Calculated properties

H-transfer step from adsorbed CH₂CCC to the Ru(0001) surface, CH₂CCC* → CHCCC* + H* by rev-vdW-DF2 (remark: this method missed its lab check) => E_TS − E_IS, with the adsorbed reactant as initial state 0.62 eV
H-transfer step from adsorbed CH₂C(O)O to the Mo(110) surface, CH₂C(O)O* → CHC(O)O* + H* by rev-vdW-DF2 (remark: this method missed its lab check) => E_TS − E_IS, with the adsorbed reactant as initial state 1.12 eV